Simulation summary

Q: What does RPBE//rev-vdW-DF2 give for the reaction (CH3)2NNH2* → N(CH3)2* + NH2* on Ir(111) precovered with 1.9 (EtCp) per nm² (1.61 nm² cell)?
A: The activation barrier from the adsorbed reactant is 0.37 eV.

Q: What does DFT-r2SCAN give for the 17 O atoms (those within 4 Å of the defect) at an O vacancy holding two H (charge 0; as two H on metals; the missing O was bonded to 2 Ga and 1 Zn; nearest metals Ga at 1.7 Å, Ga at 2.9 Å, Ga at 3.1 Å, Zn at 3.6 Å and Ga at 3.7 Å) in a-Ga-Zn-O (cation ratio Ga:Zn = 1:1) (remark: not checked against measurements; a learned potential made the glass; includes a lasting rearrangement of the glass)?
A: The mean initial-state O 1s binding-energy shift (relative to the same atoms without the defect) is 0.11 eV.

Q: What does LDA on r2SCAN+rVV10 geometries give for Cr_Ga at the 180° domain wall parallel to (21-30) in hexagonal wurtzite GaN (an IDB* with a kink every 2½ cells, whose step moves those kinks, charge 0, one defect per 87 Å² of wall) (remark: not checked against measurements; one structure has almost no gap)?
A: The barrier for the wall to step through the defect (easier direction) is 0.986 eV, the barrier for the wall to step through the defect (harder direction) is 1.007 eV, the highest overall climb for the wall to pass the defect (easier direction) is 1.449 eV and the highest overall climb for the wall to pass the defect (harder direction) is 1.453 eV.

Q: What does r2SCAN+rVV10 give for the reaction B(C2H5)3(g) + H* → B(C2H5)2* + C2H6(g) (exchange with a surface group; the molecule's C atom bonds to the surface group's H atom, and the rest of the molecule stays on the surface) at a surface Al atom on H-covered AlN(0001) surface (H on three top atoms in four, 1.00 nm² cell)?
A: The change in the cell's outward dipole (at the transition state, from the surface before the step) is 0.77 e Å and the change in the cell's outward dipole (after the step, with any gaseous product gone, from the surface before the step) is 0.59 e Å.

Q: What does DFT-r2SCAN give for a suspended (001)-oriented film, 0.57 nm in thickness, of TaP (tantalum phosphide) in I41md (4 atomic layers, unlike faces with the top one Ta-terminated, with 9 O atoms/nm² adsorbed in an ordered layer on the top face, 300 K, current along the more conductive in-plane <100> axis) (remark: not checked against measurements)?
A: The ballistic conductance per width is 3.89 G₀/nm, the ballistic conductance per cross-sectional area is 0.529 ×10¹⁵ S/m², the ratio to the bulk's ballistic conductance per area is 10.4 and the ratio to the bulk's conductivity (at the same constant relaxation time) is 10.5.

Task: estimate the HSE06 on r2SCAN+rVV10 geometries result for AlN (wurtzite), Li content 12.5% and Ta content 12.5% of cation sites (stress-free, one quasi-random Al36Li6Ta6N48 cell, uniform polarization reversal through the layered hexagonal structure) (remark: not checked against measurements).
Answer: switching barrier 74.0 meV per formula unit

Q: What does RPBE on rescaled r2SCAN geometries give for an excess helium atom in a-TiN (in one cell, at the highest saddle of the easiest endless path, with nearby atoms N 1.96, N 2.01, N 2.13, Ti 2.14, Ti 2.16, Ti 2.17 Å away, without zero-point energy) (remark: not checked against measurements; for H in metallic glasses such barriers are mostly above the measured ones; a learned potential made the glass)?
A: The activation energy of permeation (per atom, from He gas) is 2.81 eV and the activation energy of diffusion is 2.06 eV.

Q: What does rev-vdW-DF2 give for *N2O → *NO + *N on Ru(0001) predosed with chlorine to 5.9 atoms nm⁻² (1.02 nm² cell)?
A: The N-N distance in the transition state (breaking bond) is 1.83 Å, the magnitude of the transition state's imaginary frequency (rigid slab) is 34 cm-1, the net Bader charge on the adsorbate in the transition state is -0.72 e and the zero-point correction to the forward barrier is -0.06 eV.

Q: What does ωB97M-V/SMD//B3LYP-D4 with 12 explicit outer waters and a learned potential's vibrations give for the aqueous conversion of [Zr(C4H3O6)(OH)2(H2O)2]⁻ (capped trigonal prismatic, singlet, ligand bound by 1 alcohol O, 1 alcohol OH and 1 carboxyl O, protonated at coordinated alcohol O) to [Zr(C4H3O6)(OH)2(H2O)]⁻ (octahedral, singlet, ligand bound by 1 alcohol O and 2 carboxyl O, protonated at alcohol O) (balanced by liquid water; ligand, in any protonation state: L-tartrate) (remark: not checked against measurements; unsure by about 10 kJ/mol)?
A: The standard Gibbs energy change at 25 °C is 36.0 kJ/mol.

Q: What does B3LYP-D4/C-PCM give for cleavage of the Sn–O bond between Sn(OH)3 and OIn(OH)2(H2O) by OH⁻ in aqueous solution (cluster model, In/Ga/Zn/Sn oxide such as IGZO or ITO) (3 further explicit waters, etchant at 1 mol/L, hydrolysis) (remark: this method missed its lab check; the metal has fewer neighbors than in many solids, so may react far more easily than its film; the metal may hold too few waters; ωB97M-V's barriers on metals are below measured ones; forms with a further bridge, which can be much lower, were left out)?
A: The Gibbs energy rise at 25 °C (between the two points that set ωB97M-V's barrier) is 44.8 kJ/mol.

Q: What does rev-vdW-DF2 give for CH3C(CH3)NH on Hf/N-terminated HfN(100) (remark: this method missed its lab check)?
A: The adsorption energy (negative if bound) is -1.78 eV and the formation energy (against CH4(g), NH3(g) and H2(g)) is 1.35 eV.

Q: What does HSE06 ΔSCF on r2SCAN geometries give for copper substituting for titanium (Cu_Ti) in rutile titania in P42/mnm (charge -3, atom: O with 2 Ti at 1.87 Å and 1 Cu at 2.01 Å, 2.0 Å from the defect) (remark: such values missed their lab check)?
A: The core-level O 1s binding-energy shift (relative to the perfect crystal) is 0.00 eV.